transition-state theory on optB88-vdW//r2SCAN+rVV10 (no better than guessing on published processes) gives the initial uptake of tricarbonyl(2,3-dimethylbutadiene)ruthenium after the inhibitor aniline (100 Pa; a layer with a one-molecule gap in each cell wherever it stays) on bare TiN(100) versus amorphous Si3N4 with 4.3 NH2 and 4.3 NH per nm² (precursor at 10 Pa) (remark: r2SCAN+rVV10 missed its lab check on sticking probabilities; first steps on ideal surfaces, not a film's selectivity; one patch of a glass that a learned potential made; the limits are for a further step that takes 1 s or no time; the slab has a lower form; this approach missed its lab check on selectivity; uptake on TiN(100) is rough) a lower limit of log10 of the uptake rate on TiN(100) over that on Si3N4 (150 °C) of -11.4, a lower limit of log10 of the uptake rate on TiN(100) over that on Si3N4 (250 °C) of -9.6, a lower limit of log10 of the uptake rate on TiN(100) over that on Si3N4 (350 °C) of -8.5, a upper limit of log10 of the uptake rate on TiN(100) over that on Si3N4 (150 °C) of 1.3, a upper limit of log10 of the uptake rate on TiN(100) over that on Si3N4 (250 °C) of 0.6 and a upper limit of log10 of the uptake rate on TiN(100) over that on Si3N4 (350 °C) of 0.1.